We ran HSE06 on Zr4RuCu (P4/mmm) and found that its calculated E$_{gap}$ is 0.00 eV.
When LN-type ZnSnO$_{3}$ (uniaxial strain ε = +1.5% along [1$\bar{1}$00]) is calculated with AK13, the one-third of the trace of the high-frequency dielectric tensor is 4.064 and the long-wavelength index of refraction (isotropic average) is 2.016.
When IrNiSi (P4$_{2}$/mmc, no. 131) is calculated with MACE-MPA-0 (machine-learned potential), the enthalpy of formation is -0.47 eV per atom.
We ran HSE06 on TiRu2CN2 (Cm) (remark: doubtful: it relaxed to a cell whose proportions differ from the given one's by over 8%) and found that its calculated lowest direct band-gap energy E$_{dir}$ is 0.415 eV.
When Y2C3N6 (C2/m) is calculated with LDA, the enthalpy of formation is -1.01 eV per atom.
When CdTi (P-6m2) is calculated with r²SCAN, the calculated E$_{gap}$ is 0.00 eV.
We ran PBE0 on Bi$_{2}$O$_{2}$Se (I4/mmm, no. 139) and found that its calculated lowest direct band-gap energy E$_{dir}$ is 2.895 eV.
When HfTiSi (P4/nmm) (+2.4% uniaxial strain along [110], other dimensions held) is calculated with r²SCAN, the electronic density of states near the Fermi level (within about 0.2 eV) is 0.782 states/eV per atom, the total energy per atom referenced to zero strain is 7.265 meV per atom and the uniaxial tensile stress (negative in compression) is 5.685 GPa.